First-principles data

LDA predicts that S substituting for P in La4GePTe2 in P2/m (1 in 4) (remark: doubtful: it includes the strain energy of another functional's geometry) has a ΔE_sub of -1.37 eV. r2SCAN+rVV10 gives Mo substituting for W in WTi2SiC4 in P3m1 (1 in 4) a ΔE_sub of -0.12 eV.